Crystal & Symmetry & System & Functional & Result \\
\hline
Be$_2$Si$_2$AsP$_3$ & C2, #5 & carbon-for-arsenic substitution, under the most favorable growth conditions for the defect & r2SCAN with HSE06 band edges & formation energy with the Fermi level at midgap 1.69 eV \\
platinum disulfide & R$\bar{3}$m, #166 & hydrogen in an interstitial position, under the most favorable growth conditions for the defect & r2SCAN+rVV10 with HSE06 band edges & charge-state +1 formation energy (E$_F$ at the VB maximum) 0.39 eV; charge-state 0 formation energy (E$_F$ at the VB maximum) 1.47 eV; charge-state -1 formation energy (E$_F$ at the VB maximum) 2.89 eV \\
Sc$_5$Bi$_4$Te & I4/m, #87 & (100) facet, outermost layer ScTe, subsurface ScBi & r2SCAN+rVV10 & work function φ 3.42 eV \\
chalcopyrite magnesium silicon arsenide & - & neutral magnesium monovacancy, in the magnesium-rich limit & r²SCAN & unrelaxed defect formation energy 3.89 eV; change in total magnetic moment 0.0 μ_B \\
barium monosilicide & Cmcm, #63 & neutral silicon monovacancy, in the silicon-rich limit & r²SCAN & formation enthalpy 1.64 eV \\
Ti$_5$NbC$_6$ & C2/m, #12 & neutral titanium monovacancy, Wyckoff position 2a at (0, 0, 0), Ti-rich limit & r²SCAN & unrelaxed defect formation energy 8.87 eV; change in total magnetic moment 0.0 μ_B \\
Ti$_3$C$_2$N & Immm, #71 & (010) facet, outermost layer Ti$_3$C$_2$N, subsurface Ti$_3$C$_2$N & r²SCAN & work function φ 3.69 eV \\
Mg$_6$TiO$_8$ & Fm$\bar{3}$m, #225 & hydrogen in an interstitial position & r2SCAN with HSE06 band edges & trap level E$_t$ − E$_v$ (+/0) 4.60 eV; trap depth E$_c$ − E$_t$ (+/0) 0.87 eV \\